Computed values

Crystal; System; Functional; Remark; d_Ru-Cl (new bond, product state) [Å]
surface-chlorinated (1̄11)-oriented monoclinic HfO₂ carrying 2.3 terminally bound and 6.9 bridge-bonded Cl per nm²; reaction Ru(dmbd)(CO)3 → Ru(dmbd)(CO)2* + CO (Ru(dmbd)(CO)3 = tricarbonyl(2,3-dimethylbutadiene)ruthenium), A = 1.31 nm² per cell; r²SCAN+rVV10; includes the strain of a crowded layer; 2.63